Simulation summary

HSE06 gives a vacancy on the Ga site near the interface of Al2O3 and In0.5Ga0.5As (110) (distance into In0.5Ga0.5As from interface 1 of 1.0 Å, interface 1 being the upper (110) face of In0.5Ga0.5As against Al2O3, neighbours 3 As + 1 O) (remark: one site in one model; one charge is only metastable; includes a wider rearrangement of the stack; not converged with the cell's size; this method missed its lab check) a 0/-1 trap level above the In0.5Ga0.5As valence band edge of -0.07 eV, an energy from the 0/-1 defect transition level up to the In0.5Ga0.5As CBM of 0.59 eV, an ε(0/-1) − E_VBM, a-Al2O3 of 4.03 eV, a (0/-1) charge transition level below the CBM of amorphous Al2O3 of 1.41 eV, a -1/-3 trap level above the In0.5Ga0.5As valence band edge of 0.94 eV and an energy from the -1/-3 defect transition level up to the In0.5Ga0.5As CBM of -0.42 eV.